| Compound | Symmetry | Method | Result |
|---|---|---|---|
| La3Mg2TaO9 | P21/c | DFT (r2SCAN) | number of electrons in occupied 2p states per O atom 5.0; O 2p-band center vs. VBM (occupied states) -1.96 eV |
| Li3ReH8 | Cm | DFT (r2SCAN) | cell volume per atom 8.2 Å^3/atom |
| PdAgSn4 | P4/mmm | DFT (r2SCAN) | C11 90.2 GPa; C12 69.0 GPa; C13 62.6 GPa; C33 90.3 GPa; C44 9.6 GPa; C66 15.7 GPa |
| CaZnF4 | I41/amd | DFT (r2SCAN) | formation energy -3.34 eV per atom |
| K2AgCl3F | Immm | r2SCAN+rVV10 | density of states at the Fermi energy 0.34 per eV per atom |
| Li2Ga7 | Cm | DFT (r2SCAN) | density of states effective mass for electrons 0.68 m_e; N_C (300 K) 1.4e+19 cm^-3; energy separation to the next conduction band 0.51 eV; m_h* 0.20 m_e; DOS effective mass m*_DOS (holes) 0.31 m_e; N_v at 300 K 4.4e+18 cm^-3 |
| CsBS2 | R-3c | r2SCAN+rVV10 | B quadrupolar coupling constant C_Q (absolute value) 2.30 MHz; highest ν_NQR(B) 1.18 MHz |
| Hf6NbZn5 | Immm | DFT (r2SCAN) | abs. cross section per particle volume (small sphere in water, 400–700 nm) 12 μm²/μm³; abs. cross section per particle volume (small sphere in water, 700–1350 nm) 4.2 μm²/μm³ |
| Cs2PtVS4 | Fddd | hybrid DFT (HSE06) | calculated bandgap energy 0.81 eV |
| Ba3Pd2As2 | Immm | r2SCAN+rVV10 | bare Drude plasma energy 1.87 eV; lowest bare plasma energy over all polarisations 0.71 eV; lowest plasmon excitation energy 9.55 eV; solar absorptance of an opaque sample 62 %; light transmittance τ_v of a 10 nm layer 36 %; width of the hyperbolic frequency range 0.27 eV |
| HfTiP2 | P63mc | DFT (r2SCAN) | imaginary dielectric function ε_2 (interband only) at 3 eV 11; imaginary dielectric function ε_2 (interband only) at 5 eV 9.6 |
| Zr3Cr2Mn7 | R-3m | r2SCAN + SOC | magneto-crystalline anisotropy energy density K_MCA -1.92 MJ/m³; magnetocrystalline anisotropy energy -0.26 meV per magnetic atom; spin contribution to the magnetization 0.40 T |
| LaIr2P | P6222 | DFT (r2SCAN) | imaginary dielectric function ε_2 (interband only) at 0.5 eV 16; imaginary dielectric function ε_2 (interband only) at 0.75 eV 13; imaginary dielectric function ε_2 (interband only) at 1 eV 19; imaginary dielectric function ε_2 (interband only) at 1.25 eV 21; imaginary dielectric function ε_2 (interband only) at 1.5 eV 20; imaginary dielectric function ε_2 (interband only) at 2 eV 25 |
| BaCaMg2Au4 | R-3m | DFT (r2SCAN) | Ba-5d N(E_F) per eV per Ba atom 0.79; Ca-3d N(E_F) per eV per Ca atom 0.38; Au-5d N(E_F) per eV per Au atom 0.041 |
| VTeI | P21/m | r2SCAN+rVV10 | abs(m_spin) on V (SOC) 2.05 μ_B; abs(m_spin) on Te (SOC) 0.16 μ_B; total spin magnetization with SOC 2.01 μB per formula unit |
| Ti6Rh2N | P21/c | DFT (r2SCAN) | bare Drude plasma energy 2.68 eV; lowest bare plasma energy over all polarisations 2.51 eV; lowest plasmon excitation energy 13.79 eV; solar absorptance of an opaque sample 45 %; light transmittance τ_v of a 10 nm layer 27 %; width of the hyperbolic frequency range 0.00 eV |